Computed values

compound, method, remark, result
the gas-phase ligand exchange Al(CH3CH(CH3)O)(CH3)2 + Ga(CH3)3 → Al(CH3)3 + Ga(CH3CH(CH3)O)(CH3)2, collision-limit rate theory on ωB97M-V//ωB97X-D3(BJ), "not checked against measurements; no saddle was found, and the real rate may be far lower", log10 of an upper limit on the reaction probability per collision at 100 °C in the high-pressure limit -8.4; log10 of an upper limit on the reaction probability per collision at 200 °C in the high-pressure limit -6.7; log10 of an upper limit on the reaction probability per collision at 300 °C in the high-pressure limit -5.6; log10 of an upper limit on the reaction probability per collision at 400 °C in the high-pressure limit -4.8
protonolysis reaction GaF3 + HN(CH3)2 → Ga(N(CH3)2)F2 + HF in the gas phase, collision-limit rate theory on ωB97M-V//ωB97X-D3(BJ), "this method missed its lab check on rates; no saddle was found, and the real rate may be far lower; the pair may be trapped as a complex", log10 of an upper limit on the reaction probability per collision at 100 °C in the high-pressure limit -3.7; log10 of an upper limit on the reaction probability per collision at 200 °C in the high-pressure limit -3.1; log10 of an upper limit on the reaction probability per collision at 300 °C in the high-pressure limit -2.7; log10 of an upper limit on the reaction probability per collision at 400 °C in the high-pressure limit -2.4
the gas-phase protolysis Sc(NH2)2Br + NH3 → Sc(NH2)3 + HBr, collision-limit rate theory on ωB97M-V//ωB97X-D3(BJ), "this method missed its lab check on rates; no saddle was found, and the real rate may be far lower; the pair may be trapped as a complex", log10 of an upper limit on the reaction probability per collision at 100 °C in the high-pressure limit -18.0; log10 of an upper limit on the reaction probability per collision at 200 °C in the high-pressure limit -14.2; log10 of an upper limit on the reaction probability per collision at 300 °C in the high-pressure limit -11.8; log10 of an upper limit on the reaction probability per collision at 400 °C in the high-pressure limit -10.0
vapor-phase conversion of TaHBr4 and BH3 into TaH2Br3 and BH2Br by exchange of ligands, collision-limit rate theory on ωB97M-V//ωB97X-D3(BJ), "not checked against measurements; no saddle was found, and the real rate may be far lower", log10 of an upper limit on the reaction probability per collision at 100 °C in the high-pressure limit -6.2; log10 of an upper limit on the reaction probability per collision at 200 °C in the high-pressure limit -4.7; log10 of an upper limit on the reaction probability per collision at 300 °C in the high-pressure limit -3.7; log10 of an upper limit on the reaction probability per collision at 400 °C in the high-pressure limit -3.0
vapor-phase conversion of Sc(C2H5)Cl2 and Zn(C2H5)2 into Sc(C2H5)2Cl and Zn(C2H5)Cl by exchange of ligands, collision-limit rate theory on ωB97M-V//ωB97X-D3(BJ), "not checked against measurements; no saddle was found, and the real rate may be far lower", log10 of an upper limit on the reaction probability per collision at 100 °C in the high-pressure limit -8.8; log10 of an upper limit on the reaction probability per collision at 200 °C in the high-pressure limit -7.0; log10 of an upper limit on the reaction probability per collision at 300 °C in the high-pressure limit -5.8; log10 of an upper limit on the reaction probability per collision at 400 °C in the high-pressure limit -5.0
gas-phase proton-transfer reaction Rh(NH2)Cl2 + NH3 → Rh(NH2)2Cl + HCl, collision-limit rate theory on ωB97M-V//ωB97X-D3(BJ), "this method missed its lab check on rates; no saddle was found, and the real rate may be far lower; needs a change of spin, so may be far slower; the pair may be trapped as a complex; a second search found a slower path, over a saddle", "log10 of an upper bound on the reaction probability per collision (100 °C, singlet path, high-pressure limit) -7.2; log10 of an upper bound on the reaction probability per collision (200 °C, singlet path, high-pressure limit) -5.9; log10 of an upper bound on the reaction probability per collision (300 °C, singlet path, high-pressure limit) -5.0; log10 of an upper bound on the reaction probability per collision (400 °C, singlet path, high-pressure limit) -4.4"
gas-phase ligand exchange TiH2CpCl + SiH4 → TiH3Cp + SiH3Cl, collision-limit rate theory on ωB97M-V//ωB97X-D3(BJ), "not checked against measurements; no saddle was found, and the real rate may be far lower; one step's saddle wasn't found in DFT", log10 of an upper limit on the reaction probability per collision at 100 °C in the high-pressure limit -16.4; log10 of an upper limit on the reaction probability per collision at 200 °C in the high-pressure limit -12.7; log10 of an upper limit on the reaction probability per collision at 300 °C in the high-pressure limit -10.3; log10 of an upper limit on the reaction probability per collision at 400 °C in the high-pressure limit -8.5
the gas-phase protolysis ZrF4 + (CH3)3CNH2 → Zr((CH3)3CNH)F3 + HF, collision-limit rate theory on ωB97M-V//ωB97X-D3(BJ), "this method missed its lab check on rates; no saddle was found, and the real rate may be far lower", log10 of an upper limit on the reaction probability per collision at 100 °C in the high-pressure limit -14.3; log10 of an upper limit on the reaction probability per collision at 200 °C in the high-pressure limit -11.5; log10 of an upper limit on the reaction probability per collision at 300 °C in the high-pressure limit -9.7; log10 of an upper limit on the reaction probability per collision at 400 °C in the high-pressure limit -8.4
gas-phase ligand exchange MgCp2 + AlH3 → MgHCp + AlH2Cp, collision-limit rate theory on ωB97M-V//ωB97X-D3(BJ), "not checked against measurements; no saddle was found, and the real rate may be far lower", log10 of an upper limit on the reaction probability per collision at 100 °C in the high-pressure limit -5.6; log10 of an upper limit on the reaction probability per collision at 200 °C in the high-pressure limit -4.0; log10 of an upper limit on the reaction probability per collision at 300 °C in the high-pressure limit -3.0; log10 of an upper limit on the reaction probability per collision at 400 °C in the high-pressure limit -2.2
vapor-phase conversion of InH2Cl and BH3 into InH3 and BH2Cl by exchange of ligands, collision-limit rate theory on ωB97M-V//ωB97X-D3(BJ), "not checked against measurements; no saddle was found, and the real rate may be far lower", log10 of an upper limit on the reaction probability per collision at 100 °C in the high-pressure limit -3.7; log10 of an upper limit on the reaction probability per collision at 200 °C in the high-pressure limit -2.9; log10 of an upper limit on the reaction probability per collision at 300 °C in the high-pressure limit -2.5; log10 of an upper limit on the reaction probability per collision at 400 °C in the high-pressure limit -2.2